amorphous InGaZnO4 of low density (5.24 g/cm³), Ga atom (with a share of the trapped electrons; neighbours O at 1.86, 1.87 and 1.92 Å; nearest metal Ga at 2.44 Å; 1.45 Å from the defect) at an O vacancy (charge 0; the missing O was bonded to 2 Ga and 1 Zn; nearest metals Ga at 1.5 Å, Ga at 1.6 Å, Zn at 1.9 Å, Zn at 3.1 Å and Ga at 3.7 Å) / LAK on r²SCAN geometries (remark: such values missed their lab check; a learned potential made the glass) / gallium-71 quadrupolar coupling C_Q: 18.5 MHz / EFG tensor asymmetry: 0.75